DFT results

crystal, symmetry, method, energy above hull [meV/atom], density [g/cm³], formation energy with spin-orbit coupling [eV/atom]
rhombohedral Li3Tl3MnCl8, R-3m, r2SCAN+U+rVV10, 52, 4.49, -1.544